| Formula | System | Functional | Remark | Result |
|---|---|---|---|---|
| hydroxylated α-cristobalite SiO2(101) (single silanols, 4.9 OH/nm²) | band of the symmetric Si-C stretch of CH3 bonded to Si (mixed with the symmetric Si-O stretch of O bonded to two Si; one mode per cell) at the reacting site before the step O-SiMe3* + BCl3 → O-BCl2* + SiMe3Cl (earlier: SiMe3(NMe2) binds at O-H and loses NMe2 as HNMe2), cell area 1.6 nm² | PBEsol | such values missed their lab check in r2SCAN+rVV10; less sure, as it couples to atoms that were held | ω_harm 586 cm⁻¹ |
| (0001)-oriented β-Si3N4 with 6.0 NH2 and 6.0 NH surface species per nm² | band of the C-C stretch of CH3 bonded to C (mixed with the rock of CH3 bonded to C; the 2nd highest in wavenumber of 3 such; 2 modes per cell) at the reacting site after the step N-H* + Mo(NtBu)2(NMe2)2 → N-Mo(NtBu)2(NMe2)* + HNMe2, cell area 1.5 nm² | r²SCAN+rVV10 | such values missed their lab check in r2SCAN+rVV10; the product may have lower forms | intensity-weighted ⟨ν̃_harm⟩ 917 cm⁻¹; harmonic wavenumber after deuteration (H → D) 739 cm⁻¹ |